Computed values

[PBEsol] In2BiSe (R-3m): mean Fermi velocity = 9.026 10⁵ m/s